| Compound | Symmetry | Method | Atomic volume [Å^3/atom] |
|---|---|---|---|
| Y3Ni | Pnma | r2SCAN meta-GGA | 26.7 |